[LAK] Ca2AlGeP (space group P21/m) (remark: doubtful: it includes the strain energy of another functional's geometry): formation energy = -0.80 eV atom⁻¹
[r²SCAN] GaAlB2As2P2 (space group Pm): formation energy = -0.16 eV atom⁻¹
[PET-OMat-S (machine-learned potential)] SrRhIrGe₂ (space group I4̄m2): formation energy = -0.71 eV atom⁻¹
[PBEsol] BaPdAlSi₂ (space group I4̄m2): formation energy = -0.59 eV atom⁻¹